compound & theory & remark & thermochemical onset at 0 K [eV] \\
\hline
electron-impact ion-pair formation from gas-phase SiF$_2$I$_2$ giving SiF$_2$I⁺ and I⁻ & B2GP-PLYP-D3(BJ)//ωB97X-D3(BJ) & not checked against measurements & 8.32 \\